Computed values

We ran GGA-PBEsol on the (001) surface of KF in Fm-3m (16.3 Å film) (remark: doubtful: it includes the strain energy of another functional's geometry) and found that its surface energy γ is 0.2 J m-2.

We ran GGA-PBEsol on the (100) surface of ThSb2 in P4/nmm (8.7 Å film) and found that its surface energy γ is 1.1 J m-2.

We ran r²SCAN+D4 on In substituting for Ca in SrCa2F6 in I4/mmm (10% In) and found that its net spin magnetisation per cell is 1 Bohr magnetons and its maximum spin magnetic moment on a single atom is 0.287 Bohr magnetons.

When the (010) surface of ScInN2 in C2/m (6.5 Å film) is calculated with GGA-PBE, the conduction band minimum below the vacuum level is 4.0 eV.

We ran PW91 on monoclinic Ta4NbVC4 in C2/m (remark: doubtful: it includes the strain energy of another functional's geometry) and found that its ΔEf is -0.6 eV atom⁻¹.

When a (110) film of HgTe (about 7 Å thick) is calculated with LDA, the computed Eg (direct) is 1.124 eV.

We ran PBE+D3(BJ) on Cl substituting for Se in trigonal WVS3Se in P3m1 (with 25% chlorine) and found that its density of states within about 0.4 eV of the Fermi energy is 0.325 states/eV per atom.

We ran GGA-PBEsol on the (11-20) face of trigonal magnesium germanium nitride in P3m1 (d_slab = 9.6 Å) and found that its average nearest-neighbour interatomic distance is 1.866 angstrom, its height difference between the highest and lowest nuclei in the film is 8.581 angstrom and its closest atom–atom distance is 1.747 angstrom.

When a neutral Ge-site vacancy (site 3 of 4) in trigonal Sn3SiGe4 in P3m1 (32-atom simulation cell) is calculated with r²SCAN, the density of states within about 0.4 eV of the Fermi energy is 0.192 states/eV per atom.

We ran GGA-PBE on a neutral As-site vacancy (site 2 of 3) in monoclinic Al6PAs3Sb2 in Cm (36-site supercell, all Δμ = 0 relative to the elemental phases) and found that its energy of formation is 4.0 eV.

When the (0 1 0) face of monoclinic In2AlPAs2 in Cm (d_slab = 8.4 Å) is calculated with r²SCAN (remark: doubtful: it includes the strain energy of another functional's geometry), the surface energy γ is 0.7 J m-2.

We ran GGA-PBE on the (010) surface of HfMoP2 in Imm2 (3.4 Å film) and found that its surface energy γ is 1.9 J m-2.